First-principles data

Calculations on LiYbTe2 (No. 227) with MS2 (remark: doubtful: it includes the strain energy of another functional's geometry) yield an energy relative to the ordered R-3m structure of 0.140 meV atom⁻¹.